Computed values

Calculations on BiCuMo3O12 in P21/c with HSE06 hybrid DFT yield a computed E_g of 1.7 eV. With r2SCAN meta-GGA, we obtain for Mg15Ti16RuO48 in P1 a computed E_g of 1.2 eV.